Calculated properties

compound  space group  method  remark  result
CuNiCo  #156  DFT (PBEsol)  -  mean atomic volume 10.7 A^3/atom
Pt3FeMn4  #47  DFT (PBEsol)  -  crystallographic density D_x 13.18 g/cm^3; avg. NN distance r_NN 2.562 Å; lattice parameter along the a axis 3.224 Å; unit-cell parameter b 4.116 Å; unit cell dimension c 8.172 Å; mean radius of the first coordination shell around the platinum site 2.704 Å
CuNiCo2  #99  RPA@PBEsol  doubtful: it includes the strain energy of another functional's geometry  E_form 0.04 eV atom⁻¹
BeCu2GeS4  Aem2  DFT (PBEsol)  doubtful: it relaxed to a cell whose proportions differ from the given one's by over 8%  median optical transition energy 4.423 eV; relative energy vs. I-4 ordering 14.16 meV per atom